* rutile GeO₂ (space group P4₂/mnm), uniaxial strain ∥ [001]: +1%: GW (G0W0@HSE06) calculated smallest direct gap 4.621 eV [expt.: unstrained GeO2 (rutile, P42/mnm): band gap 4.68 eV]